AlZnAu4Mg2 (R-3m)
functional: r²SCAN
electrons per atom (filled shells, Au 5d): 9.8
band centre from the Fermi level (filled shells, Au 5d): -5.34 eV
electrons per atom (filled shells, Zn 3d): 10
band centre from the Fermi level (filled shells, Zn 3d): -7.82 eV
electrons per atom (filled shells, Al 3p): 2.9
band centre from the Fermi level (filled shells, Al 3p): -4.17 eV

Mo3KFr2F12 (R-3m)
functional: r2SCAN+U
effective density of valence states at 300 K: 4e+20 per cm³
distance to the next valence band of its spin: 0.25 eV
distance to the valence top of the other spin: 0.32 eV

LuBa2O4 (I4/mmm)
functional: r²SCAN
interband ε2 (3 eV): 0.05
interband ε2 (5 eV): 0.18

ZnHf3O (Cmcm)
functional: r²SCAN
mean Bader charge (Hf): 1.04 e
mean Bader charge (Zn): -1.60 e
mean Bader charge (O): -1.52 e

HfS (hafnium monosulfide) (P63/mmc)
functional: r²SCAN
states at Fermi level with spin-orbit coupling: 0.30 per eV per atom
cohesive energy with spin-orbit coupling: 6.02 eV/atom

AuNi2FeN (P4/mmm)
functional: r²SCAN
resistivity times mean free path along worst axis: 22.4 ×10⁻¹⁶ Ω m²

In3PtK3O8 (R-3m)
functional: r²SCAN
field gradient Vzz (K): -5.00 ×10²¹ V/m²
field gradient's asymmetry (K): 0.19
quadrupole coupling size (K): 7.29 MHz
highest NQR line (K): 3.67 MHz
field gradient Vzz (In): 10.0 ×10²¹ V/m²
field gradient's asymmetry (In): 0.12

TlNiRuCl6 (P312)
functional: r2SCAN+U+rVV10
volume: 25.8 Å³/atom

ThNaCsCl6 (P-31c)
functional: r2SCAN+rVV10
energy of formation: -2.42 eV/atom

CrBeNaS3 (Cmcm)
functional: r²SCAN
electron density of states mass: 3.9 m_e
effective density of conduction states at 300 K: 2e+20 per cm³
distance to the next conduction band of its spin: 0.58 eV
hole mass: 1.5 m_e
hole density of states mass: 5.0 m_e
effective density of valence states at 300 K: 2.8e+20 per cm³

V3Nb2Ge (P63/mmc)
functional: r²SCAN
energy of formation: -0.28 eV/atom

ReCr2O6 (P42/mnm)
functional: r2SCAN+U
other spins edge below the valence band top: 1.49 eV
other spins edge above the conduction band bottom: 0.61 eV